DFT results

Task: estimate the DFT-PBE result for tetragonal Ba₃TiO₅ (space group I4/mcm, No. 140) (under biaxial strain of +1% in the (110) plane) (remark: doubtful).
Answer: direction-averaged hole mass m_h (harmonic mean) 1.285 m_0

Q: What does DFT-PBEsol give for rhombohedral TiSi₃O₈ (space group R3̄m, No. 166) (under biaxial strain of -0.75% in the (112̄0) plane)?
A: The direction-averaged hole mass m_h (harmonic mean) is 1.481 m_0, the E_strain is 1.372 meV atom⁻¹ and the average of the two in-plane principal stresses (tension taken as positive) is -1.440 GPa.

Q: What does DFT-PBEsol give for trigonal ordered AlP₀.₅As₀.₅ (space group P3m1, No. 156) (+2.4% shear deformation between [11̄00] and [0001])?
A: The direction-averaged hole mass m_h (harmonic mean) is 0.327 m_0, the E_strain is 1.289 meV atom⁻¹ and the σ_shear is 0.793 GPa.

Task: estimate the DFT-PBE result for monoclinic ordered Ge₁.₅Si₁.₅N₄ (space group C2, No. 5) (remark: doubtful).
Answer: direction-averaged hole mass m_h (harmonic mean) 1.429 m_0

Q: What does DFT-PBE give for trigonal InAl₅Sb₆ (space group P31m, No. 157) (under biaxial strain of -1.2% in the (101̄0) plane)?
A: The direction-averaged hole mass m_h (harmonic mean) is 0.173 m_0, the E_strain is 2.775 meV atom⁻¹ and the average of the two in-plane principal stresses (tension taken as positive) is -1.192 GPa.

Q: What does DFT (LDA) give for orthorhombic Mg₂SnS₄ (space group Pnma, No. 62) (uniaxially strained by +2.4% along [010], zero transverse strain)?
A: The direction-averaged hole mass m_h (harmonic mean) is 0.903 m_0.

Task: estimate the DFT-PBE result for tetragonal Zr₂TiSiO₈ (space group I4̄, No. 82) (remark: doubtful).
Answer: direction-averaged hole mass m_h (harmonic mean) 2.505 m_0

Q: What does DFT (r2SCAN) give for tetragonal SrCaTi₂O₆ (space group I4̄2m, No. 121) (under biaxial strain of -1.2% in the (001) plane) (remark: doubtful)?
A: The direction-averaged hole mass m_h (harmonic mean) is 1.308 m_0.

Q: What does DFT-PBEsol give for rhombohedral InAlO₃ (space group R32, No. 155) (under biaxial strain of +0.8% in the (112̄0) plane) (remark: doubtful)?
A: The direction-averaged hole mass m_h (harmonic mean) is 1.652 m_0.

Task: estimate the DFT-PBEsol result for tetragonal HfZrGe₂O₈ (space group I4̄, No. 82) (under biaxial strain of -0.8% in the (001) plane) (remark: doubtful).
Answer: direction-averaged hole mass m_h (harmonic mean) 1.447 m_0

Task: estimate the DFT-PBE result for PbZrO3 (space group Amm2) (-2% biaxial strain in the (001) plane).
Answer: direction-averaged hole mass m_h (harmonic mean) 0.600 m_0, E_strain 10.00 meV atom⁻¹ and average of the two in-plane principal stresses (tension taken as positive) -5.225 GPa

Q: What does DFT-PBEsol give for cubic ordered Al₀.₂₅In₀.₇₅P (space group P4̄3m, No. 215) (-1% axial strain in the [110] direction)?
A: The direction-averaged hole mass m_h (harmonic mean) is 0.243 m_0, the E_strain is 0.719 meV atom⁻¹ and the stress along the uniaxial loading direction (positive for tension) is -0.960 GPa.

Q: What does DFT (r2SCAN) give for orthorhombic Ga₂Al₂SbPAs₂ (space group Aem2, No. 39) (under biaxial strain of -1.5% in the (010) plane)?
A: The direction-averaged hole mass m_h (harmonic mean) is 0.206 m_0, the E_strain is 5.352 meV atom⁻¹ and the average of the two in-plane principal stresses (tension taken as positive) is -2.421 GPa.

Q: What does DFT-PBEsol give for orthorhombic GeHfO₄ (space group Cmmm, No. 65)?
A: The direction-averaged hole mass m_h (harmonic mean) is 1.632 m_0, the G_VRH is 115.8 GPa, the Young's modulus E in the Hill approximation is 297.1 GPa, the Hill-averaged Poisson ratio is 0.283 and the longitudinal sound velocity v_l (polycrystalline) is 6.921 km/s.

Task: estimate the DFT-PBEsol result for monoclinic RbGeBrI₂ (space group Cm, No. 8).
Answer: direction-averaged hole mass m_h (harmonic mean) 0.123 m_0

Task: estimate the DFT-PBE result for rhombohedral BiFe₂AlO₆ (space group R3, No. 146).
Answer: direction-averaged hole mass m_h (harmonic mean) 1.499 m_0 and largest local spin magnetic moment μ_spin 3.710 μB